formula & case & method & remark & desorption energy of the gaseous product [eV] \\
\hline
hydroxylated α-quartz SiO$_2$(0001) with 9.7 geminal silanols per nm² & etch step (*O)2SiF2 + HF(g) + NH3(g) → (*O)SiF3 + *OH + NH3(g) (HF breaking the Si-O back bond, with NH3 as the proton's relay), 1.44 nm² cell & ωB97M-V//r²SCAN+rVV10 & not checked against measurements; a better way to the gas may need less & 0.57 \\